DFT-r2SCAN gives Be₂Zr₂I (P6̄m2, no. 187) (face: (0 0 1)) an area fraction of {0001} facets in the Wulff shape of 55 %.
DFT-r2SCAN gives Zn₂EuP₂ (P3̄m1, no. 164) an area fraction of {0001} facets in the Wulff shape of 16 %.